Computed values

Q: What does r²SCAN give for CePtSnH2 (space group P63/mmc)?
A: The formation energy per atom is -0.79 eV per atom.

Task: estimate the r²SCAN result for rhombohedral NaTl$_2$AgF$_6$ (space group R3).
Answer: formation energy per atom -2.01 eV per atom

Q: What does r²SCAN+rVV10 give for trigonal KHgScCl$_6$ (space group P$\bar{3}$1c)?
A: The formation energy per atom is -1.90 eV per atom.

Task: estimate the r²SCAN+rVV10 result for monoclinic Na$_2$TmSbTe$_4$ (space group P2/m).
Answer: formation energy per atom -1.03 eV per atom

Task: estimate the r²SCAN result for triclinic Rb$_6$CuSi$_2$O$_8$ (space group P$\bar{1}$).
Answer: formation energy per atom -2.15 eV per atom

Task: estimate the r²SCAN+rVV10 result for monoclinic C$_8$H$_8$Br$_2$O (space group P2$_1$).
Answer: formation energy per atom -0.15 eV per atom

Q: What does r²SCAN give for tetragonal MgPd$_2$Bi (space group P4/mmm)?
A: The formation energy per atom is -0.43 eV per atom.

Q: What does r²SCAN+rVV10 give for AgV4Te8 (space group F-43m)?
A: The formation energy per atom is -0.43 eV per atom.

Task: estimate the r²SCAN result for monoclinic Ba$_4$PdZn (space group C2/c).
Answer: formation energy per atom -0.23 eV per atom

Q: What does r²SCAN give for tetragonal Hf$_2$Co$_2$Ag (space group P4/mbm)?
A: The formation energy per atom is -0.17 eV per atom.

Q: What does r²SCAN give for Y3Cu4Ge2 (space group P-62m)?
A: The formation energy per atom is -0.54 eV per atom.

Task: estimate the r²SCAN result for tetragonal WRh$_2$Zn (space group P4/mmm).
Answer: formation energy per atom -0.35 eV per atom

Q: What does r²SCAN+rVV10 give for cubic CePtBi (space group F$\bar{4}$3m)?
A: The formation energy per atom is -1.08 eV per atom.

Q: What does r²SCAN give for triclinic Mg$_6$Ni (space group P$\bar{1}$)?
A: The formation energy per atom is -0.02 eV per atom.

Q: What does r²SCAN+rVV10 give for triclinic C$_{32}$H$_{20}$N$_4$ (space group P$\bar{1}$)?
A: The formation energy per atom is 0.08 eV per atom.

Q: What does r²SCAN give for rhombohedral Er$_2$Zn$_{17}$ (space group R$\bar{3}$m)?
A: The formation energy per atom is -0.27 eV per atom.